Calculated properties

crystal; space group; system; theory; remark; result
LuScSi2O7; C2; -1.5% [100] uniaxial strain; PBE; -; calculated minimum direct band gap 4.779 eV
Sc2YN3; C2/m; -; PET-MAD-S 1.6 (machine-learned potential); without LO-TO splitting; highest phonon wavenumber at q = 0 (without LO–TO splitting) 654 cm-1
Sb4TeSe; P-3m1; +2.25% [0001] uniaxial strain; PET-OMat-S (machine-learned potential); -; "elastic strain energy 1.623 meV per atom; uniaxial stress (+ tensile, − compressive) 0.778 GPa"
Sc2In3Al2N7; R3m; +0.5% [0001] uniaxial strain; PBEsol; -; "harmonic average of the effective mass of holes over crystal directions 0.584 m0; elastic strain energy 0.301 meV per atom; uniaxial stress (+ tensile, − compressive) 1.918 GPa"